[r²SCAN] hexagonal PtYP (space group P-6m2, no. 187), point defect Sc(Y), substitution level 1/12: substitution energy = 0.68 eV